Calculations on the etch step CH3F(g) → CH3 (on 1 O) + F (on 3 La), with the surface's La-O formed (CH3F breaking its C-F bond) on bare hex-La2O3(0001) (1.20 nm² cell) with RPBE//r2SCAN+rVV10 (remark: not checked against measurements) yield an energy change on adsorption of the intact reactant (negative if bound) of 0.01 eV and a ΔE (separated reactants → product) of -0.82 eV.
With ωB97X-D3(BJ), we obtain for the transition state for gas-phase abstraction from IrH(CO)4 by atomic chlorine to give Ir(CO)4 and HCl (doublet path) a length of the Ir-H bond being cleaved of 1.68 angstrom, a Mayer bond order (MBO) of the Ir–H bond being broken of 0.53, a bond-forming Cl···H distance of 1.82 angstrom and a Mayer's bond order for the nascent chlorine-hydrogen bond of 0.29.
With rev-vdW-DF2, we obtain for sliding parallel WSi2N4 bilayer, from AbBcBbA BcCaCcB to AbBcBbA CaAbAaC stacking (under a vertical pressure of 8 GPa, sites lettered from the bottom, anions in capitals) (remark: not checked against measurements) a lattice constant a (taken from the isolated layer and kept fixed) of 2.909 angstrom, a change in the electrostatic potential rise from the vacuum below to the vacuum above of -734.6 mV, a switchable 2D polarisation (half the magnitude of the change in vertical dipole per unit area) of 3.252 pC/m, a critical shear stress for interlayer sliding of 1576 MPa, a monolayer 2D elastic constant C11 of 558.6 N/m and a monolayer 2D elastic constant C12 of 156.1 N/m.
Calculations on the gas-phase dissociative ionization e⁻ + CoCp(CO)(CNMe) → CoCp(CO)⁺ + CNMe + 2 e⁻ (CNMe: methyl isocyanide) with ωB97M-V//ωB97X-D3(BJ) (remark: not checked against measurements; the double hybrid and the other functionals disagree; a ground state's spin is unsure) yield an Eth (thermochemical, 0 K) of 8.34 eV.